Computed values

[r2SCAN] Y5CuSe4 in C2/m, No. 12: unscreened plasma energy of free electrons = 2.15 eV, least unscreened plasma energy over polarisations = 1.87 eV, lowest plasmon = 12.17 eV, plasmonic quality −ε1/ε2 at 633 nm = 0.34, sunlight absorbed by an opaque piece = 52 %, daylight through a 10 nm film = 58 %
[r2SCAN] MgRu2Ga2 in P4/mbm, No. 127: unscreened plasma energy of free electrons = 1.82 eV, lowest plasmon = 19.03 eV, sunlight absorbed by an opaque piece = 47 %, daylight through a 10 nm film = 26 %, width of hyperbolic range = 0.00 eV, mean interband ε2 from 800 to 2500 nm = 28
[r2SCAN] Y2FeAlC in P4/mmm, No. 123: unscreened plasma energy of free electrons = 3.22 eV, least unscreened plasma energy over polarisations = 2.30 eV, lowest plasmon = 14.45 eV, sunlight absorbed by an opaque piece = 48 %, daylight through a 10 nm film = 21 %, width of hyperbolic range = 0.00 eV
[r2SCAN] Ni4Cu3Zn2 in C2/m: unscreened plasma energy of free electrons = 5.26 eV, least unscreened plasma energy over polarisations = 4.76 eV, lowest plasmon = 10.78 eV, plasmonic quality −ε1/ε2 at 633 nm = 0.37, sunlight absorbed by an opaque piece = 35 %, daylight through a 10 nm film = 27 %
[r2SCAN] Y5Rh4Pd in P4/mmm, No. 123: unscreened plasma energy of free electrons = 4.41 eV, least unscreened plasma energy over polarisations = 3.90 eV, lowest plasmon = 11.28 eV, plasmonic quality −ε1/ε2 at 633 nm = 0.56, sunlight absorbed by an opaque piece = 39 %, daylight through a 10 nm film = 47 %
[r2SCAN] YPd14Sn in P4/mmm, No. 123: unscreened plasma energy of free electrons = 3.70 eV, least unscreened plasma energy over polarisations = 3.25 eV, plasmonic quality −ε1/ε2 at 633 nm = 0.50, sunlight absorbed by an opaque piece = 34 %, daylight through a 10 nm film = 26 %, width of hyperbolic range = 0.00 eV
[r2SCAN] Rh3In2Sn in P-3m1, No. 164: unscreened plasma energy of free electrons = 5.38 eV, lowest plasmon = 12.45 eV, sunlight absorbed by an opaque piece = 46 %, daylight through a 10 nm film = 31 %, width of hyperbolic range = 0.00 eV, mean interband ε2 from 800 to 2500 nm = 16
[r2SCAN] MnNi3Al4 in P4/mmm, No. 123: unscreened plasma energy of free electrons = 5.02 eV, least unscreened plasma energy over polarisations = 4.55 eV, lowest plasmon = 18.27 eV, plasmonic quality −ε1/ε2 at 633 nm = 0.16, sunlight absorbed by an opaque piece = 39 %, daylight through a 10 nm film = 39 %
[r2SCAN] LaNiRuSi2 in I-4m2, No. 119: unscreened plasma energy of free electrons = 4.07 eV, least unscreened plasma energy over polarisations = 3.42 eV, lowest plasmon = 15.44 eV, sunlight absorbed by an opaque piece = 47 %, daylight through a 10 nm film = 28 %, width of hyperbolic range = 0.00 eV
[r2SCAN] La3Pt4Au2 in C2/m, No. 12: unscreened plasma energy of free electrons = 3.32 eV, least unscreened plasma energy over polarisations = 2.55 eV, lowest plasmon = 11.37 eV, sunlight absorbed by an opaque piece = 49 %, daylight through a 10 nm film = 25 %, width of hyperbolic range = 0.00 eV
[r2SCAN] YAu2Zn3 in P6/mmm: unscreened plasma energy of free electrons = 4.88 eV, least unscreened plasma energy over polarisations = 4.16 eV, lowest plasmon = 10.22 eV, plasmonic quality −ε1/ε2 at 633 nm = 0.77, sunlight absorbed by an opaque piece = 33 %, daylight through a 10 nm film = 40 %
[r2SCAN] YZrIn2 in P4/mmm: unscreened plasma energy of free electrons = 4.31 eV, least unscreened plasma energy over polarisations = 3.46 eV, lowest plasmon = 13.38 eV, sunlight absorbed by an opaque piece = 48 %, daylight through a 10 nm film = 25 %, width of hyperbolic range = 0.00 eV
[r2SCAN] AgAu2In2 in P4/mbm: unscreened plasma energy of free electrons = 7.27 eV, least unscreened plasma energy over polarisations = 6.39 eV, lowest plasmon = 10.10 eV, plasmonic quality −ε1/ε2 at 633 nm = 1.6, sunlight absorbed by an opaque piece = 16 %, daylight through a 10 nm film = 22 %
[r2SCAN+rVV10] ZnScTe in R-3m, No. 166: unscreened plasma energy of free electrons = 1.90 eV, least unscreened plasma energy over polarisations = 0.43 eV, lowest plasmon = 0.56 eV, width of clear window above plasmon = 0.11 eV, sunlight absorbed by an opaque piece = 63 %, daylight through a 10 nm film = 40 %
[r2SCAN] MgNi2Zn3 in P6/mmm: unscreened plasma energy of free electrons = 4.85 eV, least unscreened plasma energy over polarisations = 3.93 eV, lowest plasmon = 13.04 eV, plasmonic quality −ε1/ε2 at 633 nm = 0.06, sunlight absorbed by an opaque piece = 37 %, daylight through a 10 nm film = 29 %
[r2SCAN] La2Ni3Si6 in Cmmm: unscreened plasma energy of free electrons = 3.87 eV, least unscreened plasma energy over polarisations = 2.00 eV, lowest plasmon = 15.91 eV, sunlight absorbed by an opaque piece = 47 %, daylight through a 10 nm film = 27 %, width of hyperbolic range = 0.00 eV